DFT results

Q: What does r²SCAN give for a (11-20) slab of HgCdSeTe (P3m1) (9.1 Å thick layer)?
A: The average nearest-neighbor distance is 2.661 Å, the distance between the top and bottom atomic planes of the slab is 7.487 Å and the shortest interatomic distance d_min is 2.586 Å.